Calculated properties

WC predicts that a (110) film of Ta2AuAl (about 8 Å thick) has an electronic density of states near the Fermi level (within about 0.2 eV) of 0.807 states/eV per atom.
AM05 gives a (001)-oriented slab of ScVSb (~13 Å thick, indexed on the ordered crystal's axes, outermost Sc replaced by Y) an electronic density of states near the Fermi level (within about 0.2 eV) of 0.859 states/eV per atom, a near-E_F spin polarization of 2.24 % and a largest local magnetic moment (spin contribution) of 0.436 μB.